Calculated properties

[DFT-r2SCAN] orthorhombic Ni₃Sn₂Sb (#63), (110) slab, slab thickness = 17.7 Å: density of states N(E) averaged over approximately E_F ± 0.2 eV = 0.535 states/eV per atom